DFT results

[DFT-PBEsol] BiSbGa2O6 (Cm, #8) (remark: doubtful: the cell and its end members may not have kept one structure): energy of mixing from BiGaO3 and SbGaO3 in the Cm structure = 4.849 meV/atom